First-principles data

Sb$_{4}$GaVSe$_{10}$ in Cm was studied in PBE, where its energy of formation equals -0.25 eV/atom. Within SevenNet-l3i5 (machine-learned potential), Pb$_{2}$ScNbO$_{6}$ in Pmm2 is found to have an energy of formation of -2.25 eV/atom. GaB$_{5}$N$_{4}$P$_{2}$ in Cm was studied in PET-OMAD-S (machine-learned potential) (remark: doubtful: it includes the strain energy of another functional's geometry), where its energy of formation equals -0.34 eV/atom. As measured, LaAlO3 (perovskite, R-3c) has a formation enthalpy of -1801.6 kJ/mol (298 K). Within PBEsol, LaAlO$_{3}$ in P3m1 is found to have an energy of formation of -2.86 eV/atom. Within optB88-vdW, ordered MoSe$_{0.5}$Te$_{1.5}$ in P3m1 (remark: doubtful: it includes the strain energy of another functional's geometry) is found to have an energy of formation of -0.33 eV/atom. Experimentally, GeP (C2/m) has a formation enthalpy of -21 kJ/mol, or -0.109 eV/atom (298.15 K). monoclinic GeP was studied in LDA (remark: doubtful: it includes the strain energy of another functional's geometry), where its energy of formation equals 0.02 eV/atom. AgCoMnO$_{4}$ in Pnma was studied in PBE+U, where its energy of formation equals -1.10 eV/atom. BaSrZrSnO$_{6}$ in F-43m was studied in SevenNet-0 (machine-learned potential), where its energy of formation equals -2.76 eV/atom. Within PBEsol, In$_{7}$P$_{6}$As in R3m is found to have an energy of formation of -0.20 eV/atom. LuPb$_{2}$TaO$_{6}$ in R3 was studied in MS2 (remark: doubtful: it includes the strain energy of another functional's geometry), where its energy of formation equals -2.36 eV/atom. Within PBEsol, VGa$_{2}$ in P6$_{2}$22 is found to have an energy of formation of -0.06 eV/atom. Within r2SCAN, CsTaSe$_{3}$ in P6$_{3}$mc is found to have an energy of formation of -1.18 eV/atom. Within PBEsol, Ba$_{2}$TiSnO$_{6}$ in Fm-3m is found to have an energy of formation of -2.77 eV/atom. ordered In$_{0.25}$Ga$_{0.25}$Al$_{0.5}$P in Cm was studied in PET-OMat-S (machine-learned potential), where its energy of formation equals -0.47 eV/atom. Within PBE+D3(BJ), Ti$_{2}$Pt$_{3}$S$_{2}$Se$_{8}$ in P-3m1 is found to have an energy of formation of -0.70 eV/atom. Hf$_{3}$PtSi$_{4}$ in Pm was studied in PBE (remark: doubtful: it includes the strain energy of another functional's geometry), where its energy of formation equals -0.59 eV/atom.